PBEsol predicts that Si: silicon with 3 Au added and 1 Si removed, in charge state −1, structure 34191d has an energy referenced to the starting point of -0.60 eV.
PBEsol gives HfO2: polar orthorhombic HfO2 with 3 Si and 1 H added, and 3 Hf removed, in charge state −1, structure b54c11 an energy referenced to the starting point of -1.86 eV.
r²SCAN predicts that BN: monolayer hexagonal BN with 3 C added and 2 N removed, structure 2b9934 has an energy referenced to the starting point of -5.14 eV.
PBEsol predicts that Al2O3: α-Al2O3 with 1 O and 4 H added, in charge state +2, structure 0f4edf has an energy referenced to the starting point of -1.19 eV.
PBEsol gives SiO2: α-quartz with 1 N and 3 H added, in charge state +1, structure 71cc8b an energy referenced to the starting point of -0.89 eV.
PBEsol gives SiC: 4H-SiC with 3 C added and 1 Si removed, structure 3c0856 an energy referenced to the starting point of -2.78 eV.
r²SCAN gives AlN: AlN with 1 C added, and 1 Al and 2 N removed, in charge state +1, structure 962850 an energy referenced to the starting point of -3.79 eV.
PBEsol gives GaN: GaN with 2 N and 2 H added, in charge state +2, structure 2cc957 an energy referenced to the starting point of -0.46 eV.